Calculated properties

| Formula | Symmetry | Case | Method | Remark | Result |
|---|---|---|---|---|---|
| tetragonal TaAl₃ | P4/mmm | - | r²SCAN+SOC | - | mean magnitude of the group velocity on the Fermi surface 6.368 10⁵ m/s |
| hexagonal Sr₂Zn₂GeSn | P6̄m2 | in the Ba₂Zn₂GeSn lattice | HSE06 | doubtful | density of states within about 0.2 eV of the Fermi energy 0.256 states/eV per atom |
| rhombohedral Pb₇Si | R3m | - | PET-OMat-S (machine-learned potential) | - | cell volume per atom 40.1 Å3/atom |
| LaFeSi3 | I4mm | - | PET-OMat-S (machine-learned potential) | - | bulk elastic modulus 110 GPa |
| Ga2Al2P3Sb | R3m | +2.25% shear strain between [0001] and [1-100] | HSE06 | without LO-TO splitting | highest Γ-point phonon frequency 453 cm-1 |
| orthorhombic Zn₂SnO₄ | Pbam | - | r2SCAN | - | formation energy -1.70 eV/atom |
| rhombohedral BaLa₂SnO₆ | R3 | -3% uniaxial deformation along [0001] | WC | - | calculated electronic band gap 3.14 eV |
| WPt2 | Immm | at 4 GPa | r2SCAN | - | longest center-to-vertex distance in the Pt coordination polyhedron 2.800 Å; relative volume variation -1.230 % |
| monoclinic Ir₄Mg₄AlB | C2/m | - | PET-OMAD-S (machine-learned potential) | - | lowest optical phonon frequency at Γ (imaginary shown as negative) 47.36 cm-1 |
| tetragonal TaNbZn | P4/nmm | - | PET-MAD-S 1.6 (machine-learned potential) | without LO-TO splitting | highest Γ-point phonon frequency 203 cm-1 |
| monoclinic CaC₂N₂Se₂ | C2/c | - | PET-OMat-S (machine-learned potential) | - | cell volume per atom 19.6 Å3/atom |
| rhombohedral SrRuHgH₆ | R3m | - | PBEsol | - | bulk elastic modulus 42 GPa |
| Cd6ZnSe3Te4 | R3m | - | Stillinger-Weber (force field) | without LO-TO splitting | highest Γ-point phonon frequency 289 cm-1 |
| monoclinic CsRbAu₂Te₂Se₄ | C2 | +0.5% uniaxial deformation along [100] | r2SCAN | - | unit-cell parameter a 6.942 Å; unit-cell parameter b 12.89 Å; cell length c 7.883 Å; mass density 5.726 g/cm³; mean NN distance 2.684 Å; shortest Rb–neighbor distance in the first coordination shell 3.531 Å |
| orthorhombic Zr₂Co₂Ag | Immm | +0.75% (001) biaxial strain | PBEsol | - | lowest optical phonon frequency at Γ (imaginary shown as negative) 110.6 cm-1 |
| rhombohedral Mg₃Ta₂O₈ | R3̄m | - | r²SCAN+rVV10 | - | cell volume per atom 11.8 Å3/atom |